Simulation summary

α-quartz SiO2 in P3221, B on Si's site next to Ge on Si's site, charge 0, spin 1/2, about C1 symmetry, nucleus: Si with 4 O at 1.61 Å, 4.26 Å from the atom with the most spin; HSE06 hybrid DFT; local spin population from Voronoi analysis 0.000 electrons
diamond cubic Si in No. 227, zinc–copper defect pair (Zn_Si–Cu_i), charge +1, spin 1, about C3v symmetry, nucleus: Si with 1 Zn at 2.27 Å and 3 Si at 2.33 Å, 4.11 Å from the atom with the most spin; HSE06 hybrid DFT (remark: the ground state is unsure; probably depends on the cell's size); local spin population from Voronoi analysis 0.010 electrons; net s-electron spin within the atom's projector augmented-wave sphere -0.001 electrons; local p-channel spin population (PAW-sphere projection) 0.002 electrons; d-orbital spin population in the atom's PAW sphere 0.003 electrons
monoclinic HfO2 in No. 14, hafnium-site yttrium (Y_Hf), charge +1, spin 1, about C1 symmetry, nucleus: Hf with 7 O at 2.04 to 2.18 Å, 3.82 Å from the atom with the most spin; DD-PBE0 on HSE06 geometries (remark: a lower, rearranged state exists); local spin population from Voronoi analysis -0.025 electrons
4H-SiC, carbon-site vacancy (V_C), 4H polytype, charge +1, spin 1/2, on the quasi-cubic site of C, about Cs symmetry, nucleus: C with 4 Si at 1.86 to 1.89 Å, 4.87 Å from the atom with the most spin, mean of 4 alike; r2SCAN on HSE06 geometries; local spin population from Voronoi analysis 0.027 electrons
β-Si3N4, silicon-site gold (Au_Si), charge -2, spin 1/2, about C1 symmetry, nucleus: Si with 4 N at 1.66 to 1.75 Å, 3.17 Å from the atom with the most spin; DD-PBE0 on HSE06 geometries; local spin population from Voronoi analysis 0.004 electrons